ωB97X-D3(BJ) predicts that the transition state for the gas-phase protolysis reaction SiH₃N(CH₃)₂ + H₂O₂ → SiH₃OOH + HN(CH₃)₂ (singlet path) has a length of the forming H–N bond of 1.20 Å and a Mayer's bond order for the nascent hydrogen-nitrogen bond of 0.58.